DFT results

compound, system, functional, remark, "segregation energy at the most stable site, relative to an interstitial site in bulk Au (negative = favorable segregation) [eV]"
B impurity at the Σ5 (210)[001] symmetric tilt grain boundary in face-centered cubic Au, one solute atom per 0.76 nm², r²SCAN, this method missed its lab check, -0.71